Simulation summary

Within PBEsol, ScAl2N3 (I-4m2, tetragonal) is found to have a mean electron mass of 0.46 electron masses.
Ca2ZnO3 (Immm) was studied in PBEsol, where its mean electron mass equals 0.36 electron masses.
Within HSE06, CaSn2S3 (I4/mmm, tetragonal) is found to have an energy of formation of -0.98 eV per atom.
Within PBEsol, In4P3Sb (R3m, rhombohedral) (remark: without LO-TO splitting) is found to have a top optical phonon of 315 cm⁻¹.
Within LDA, MoPt (P4/mmm, tetragonal) is found to have a density of states within about 0.2 eV of the Fermi level of 0.869 states/eV per atom and a mean Fermi velocity of 4.675 10⁵ m/s.
Within B3LYP, Na2CaSnSTe3 (Cm, monoclinic) ((100) plane strained biaxially by +3%, remaining dimensions unchanged) is found to have a calculated band gap of 2.05 eV.
GaScIn2N4 (Cmmm) was studied in rMS-RPBEl, where its calculated smallest direct gap equals 0.727 eV.
SOCl2 (P21/m, monoclinic) was studied in HSE06+D3(BJ) (remark: without LO-TO splitting), where its top optical phonon equals 1273 cm⁻¹.
Within MACE-MPA-0 (machine-learned potential), RhNiCu (P3m1, trigonal) is found to have a bulk modulus of 184 GPa.
ZrTi2CuCd2 (I4/mmm, tetragonal) (in the ZrTi2CuIn2 lattice) was studied in MACE-MPA-0 (machine-learned potential), where its lowest optical phonon at the zone centre (negative if imaginary) equals 49.47 cm⁻¹.
Lu6AlGaN2 (Fm-3m, cubic) was studied in LDA, where its density of states within about 0.2 eV of the Fermi level equals 0.367 states/eV per atom.
ZrCoSi (P4/nmm, tetragonal) was studied in PBEsol, where its density of states within about 0.4 eV of the Fermi level equals 0.742 states/eV per atom.
Within MACE-MPA-0 (machine-learned potential), Zr2NiPb (P21/m, monoclinic) (remark: doubtful: it relaxed to a cell whose proportions differ from the given one's by over 8%; without LO-TO splitting) is found to have a top optical phonon of 155 cm⁻¹.
Y2ScInN4 (P4/mmm, tetragonal) (biaxial ε∥ = -1.5%, (001) plane) was studied in PET-MAD-S 1.6 (machine-learned potential) (remark: without LO-TO splitting), where its top optical phonon equals 493 cm⁻¹.
Within HSE06, LaCoGa3 (I4mm, tetragonal) (in the LaCoSi3 lattice) is found to have a calculated band gap of 0.00 eV.
Y4MgZn (P4/mmm) was studied in HSE06, where its elastic constant C33 equals 69.21 GPa, its elastic constant C44 equals 47.14 GPa, its Poisson's ratio (Hill average) equals 0.193, its longitudinal speed of sound in a polycrystal equals 4.672 km/s, its transverse speed of sound in a polycrystal equals 2.881 km/s and its elastic Debye temperature equals 310.5 K.
W3MoSe2Te6 (P3m1, trigonal) (ε = +2.4% along [1-100], all other strain components zero) was studied in TASK (remark: doubtful: the gap is so narrow that the bands may be crossed or inverted), where its calculated band gap equals 0.12 eV.
Ti4Co2Al5Ga (I4/mmm, tetragonal) was studied in PET-OMat-S (machine-learned potential), where its shear modulus (Hill average) equals 79.86 GPa, its Young's modulus (Hill average) equals 197.3 GPa, its highest zone-centre vibration of the computed cell equals 357.9 cm⁻¹, its energy of mixing from Ti2CoAl3 and Ti2CoGa3 in the P4/mmm structure equals -21.19 meV/atom, its Poisson's ratio (Hill average) equals 0.235 and its longitudinal speed of sound in a polycrystal equals 6.880 km/s.
Within PBEsol, CsBrF2 (R-3m, rhombohedral) is found to have a bulk modulus of 18 GPa.
Within HSE06, MgCd2Zn4O7 (Cm, monoclinic) ((001) plane strained biaxially by +1%, remaining dimensions unchanged) is found to have a mean distance to the nearest neighbour of 2.131 Å, a shortest distance from O to its first shell of neighbours of 2.083 Å and a longest distance from O to its first shell of neighbours of 2.350 Å.
Zr2TiPdSi4 (Pm) was studied in AM05, where its calculated band gap equals 0.00 eV.
Within r2SCAN, Na4KH5 (R-3m, rhombohedral) (remark: without LO-TO splitting) is found to have a top optical phonon of 922 cm⁻¹.
AlScInN3 (P2/m) was studied in PBEsol, where its energy of formation equals -0.93 eV per atom.
Within MACE-MPA-0 (machine-learned potential), RbLi2ScAs2 (P-3m1, trigonal) is found to have a lowest optical phonon at the zone centre (negative if imaginary) of 48.85 cm⁻¹.
V2TiSiC4 (P3m1) (+2.25% uniaxial strain along [0001]) was studied in MACE-MPA-0 (machine-learned potential) (remark: without LO-TO splitting), where its top optical phonon equals 578 cm⁻¹.
Ag4TiTe4 (I-42m, tetragonal) was studied in optB88-vdW, where its calculated band gap equals 0.95 eV.
Within OFR2, ZrNbSb (I4/mmm, tetragonal) is found to have a volume of 20.8 Å³ per atom.
Sc2GeTe (R-3m, rhombohedral) was studied in r2SCAN, where its density of states within about 0.2 eV of the Fermi level equals 0.138 states/eV per atom, its Drude plasma energy (mean over directions) equals 2.140 eV, its Drude plasma energy (in the basal plane) equals 2.181 eV, its Drude plasma energy (along c) equals 2.054 eV, its resistivity times mean free path, ρλ (mean over directions) equals 61.80 10⁻¹⁶ Ω m² and its resistivity times mean free path, ρλ (in the basal plane) equals 59.81 10⁻¹⁶ Ω m².
GaAlP2 (P-4m2, tetragonal) (uniaxial strain ∥ [100]: +3%) was studied in PBEsol, where its volume equals 20.6 Å³ per atom.
Cu2GaAlSe4 (I-4, tetragonal) was studied in HSE06, where its lattice constant a equals 5.644 Å, its lattice constant c equals 11.07 Å, its density equals 5.080 g/cm³, its mean distance to the nearest neighbour equals 2.417 Å and its mean distance from Se to its 4 nearest neighbours equals 2.429 Å.
V2PdCu (P4/mmm, tetragonal) (in the V2NiCu lattice) was studied in r2SCAN+SOC, where its calculated band gap equals 0.00 eV.
Within AM05, Ta2Nb2V2AsP5 (Cm, monoclinic) (remark: doubtful: it includes the strain energy of another functional's geometry) is found to have an energy of formation of -0.92 eV per atom.